Computed values

* FeCr2S4 in C2/m, (010) surface, 6.2 Å film: GGA-PBEsol (remark: doubtful) average distance from each atom to its closest neighbor 2.157 angstrom, height difference between the highest and lowest nuclei in the film 5.507 angstrom, shortest interatomic distance 2.100 angstrom